First-principles data

Compound, Symmetry, System, Functional, Remark, Result, measured
gamma-CuI, F-43m, "(110) surface, 8.4 Å film", HSE06+D3(BJ), -, VBM depth below vacuum 5.57 eV, CuI (F-43m): ionisation energy 6 eV (photoemission threshold)
VW₃(010) surface, No. 65, 4.4 Å film, r2SCAN+SOC, -, workfunction 4.74 eV, -
IrNiSi₂(010) surface, No. 26, 6.0 Å film, PBE, -, surface energy σ 2.63 J m-2, -
ZrSnS₄, No. 164, "neutral missing sulfur atom (v_{S}) (next to 3 Zr), 24-atom cell", PBE+D3(BJ), "doubtful: the moment doesn't fit the electron count, so bands are partly filled on this k-mesh", total magnetization of the cell 1.121 μB; largest on-site spin moment 0.119 μB, -
GeBiSbTe₄, No. 160, "two-dimensional (2D) nanosheet, 1 layer", rVV10, doubtful, VBM depth below vacuum 4.70 eV, -
Pb₂Bi₂Te₅(010) surface, No. 8, 6.3 Å film, PBEsol, -, VBM depth below vacuum 4.71 eV, -
cubic Laves phase HfV₂, -, -, PBEsol, -, density of states N(E) averaged over approximately EF ± 0.4 eV 1.969 states/eV per atom, -
CSi₂N₄(010) surface, No. 11, 5.5 Å film, PBE, -, electron affinity 3.62 eV, -
Pb2SnS2Se, P3m1, "(11-20) surface, 8.5 Å film", r2SCAN, doubtful: it includes the strain energy of another functional's geometry, surface energy σ 0.24 J m-2, -
Pt, -, "neutral hydrogen at an interstitial site (Hᵢ), 27-atom cell, from the pure elements", r2SCAN, -, E_f 0.71 eV, -
CoPtGeSi(010) surface, No. 26, 18.1 Å film, MACE-MPA-0 (machine-learned potential), -, surface energy σ 1.61 J m-2, -
Mg₅Se₂Te₃(100) surface, No. 12, 13.7 Å film, PBE, -, calculated Eg 1.17 eV, -
Sc3SbTe6, -, sheet, HSEsol, -, VBM depth below vacuum 5.97 eV, -
Ti2CdPb, Pmmm, "Mg substituting for Cd, 1 in 8", SevenNet-l3i5 (machine-learned potential), -, substitution energy 0.09 eV, -
In₂GaSe₃, No. 8, "two-dimensional (2D) nanosheet, 2 layers", PBE+D3(BJ), -, average nearest-neighbor distance 2.561 angstrom; thickness between the outermost atoms 13.62 angstrom; mean interlayer distance 8.227 angstrom, -
B2 NiAl, Pm-3m, "(110) surface, 8.1 Å film", PBEsol, -, surface energy σ 1.80 J m-2, -
Ba₄TeSe₃, No. 221, -, PBEsol, -, conduction-band effective mass 0.37 mₑ, -
InAlPBi(112̄0) surface, No. 160, 4.3 Å film, PBEsol, -, surface energy σ 0.43 J m-2, -
RuCu, No. 166, -, PET-OMAD-S (machine-learned potential), -, E_form 0.30 eV atom⁻¹, -
α-CsCl(110) surface, No. 221, 17.3 Å film, WC, -, VBM depth below vacuum 5.41 eV, CsCl (Pm-3m): ionisation energy 7.71 eV (photoelectric threshold)
GeSb₂SeTe₃, No. 160, "two-dimensional (2D) nanosheet, 1 layer", rev-vdW-DF2, -, VBM depth below vacuum 5.25 eV, -
GeSi₂N₄, No. 9, "neutral nitrogen self-interstitial (Nᵢ), 28-atom cell, from the pure elements", WC, doubtful: it includes the strain energy of another functional's geometry, E_f 4.08 eV, -
NaLi₃ScNbN₄, No. 6, -, PET-OMat-S (machine-learned potential), -, average volume per atom 11.5 Å^3/atom, -
Mg₃CdH₈, No. 65, -, SevenNet-0 (machine-learned potential), -, Debye temperature (elastic) 397.2 K, -
D022 TiAl3, I4/mmm, "(100) surface, 5.7 Å film", LDA, -, surface energy σ 2.05 J m-2, -
Ag₂In₃, No. 164, -, PET-OMat-S (machine-learned potential), -, E_form -0.01 eV atom⁻¹, -
MoVSTe3, P3m1, "neutral Te vacancy (site 2 of 3), 24-atom cell", LDA, -, total magnetization of the cell 0.000 μB; largest on-site spin moment 0.000 μB, -
Rb₂LiAu₃, No. 164, -, PET-MAD-S 1.6 (machine-learned potential), -, average volume per atom 32.1 Å^3/atom, -
TiNbCN, No. 123, -, PBEsol, -, density of states N(E) averaged over approximately EF ± 0.4 eV 0.384 states/eV per atom, -
C, -, "nitrogen substitutional (N_{C}) in a sheet, 1 in 32", PBEsol, doubtful, workfunction 3.47 eV, -
alpha-Bi(112̄0) surface, -, 9.2 Å film, PBEsol, doubtful, density of states N(E) averaged over approximately EF ± 0.2 eV 0.238 states/eV per atom, -
AgNiAl(110) surface, No. 107, 6.4 Å film, PBE, -, density of states N(E) averaged over approximately EF ± 0.2 eV 0.405 states/eV per atom, -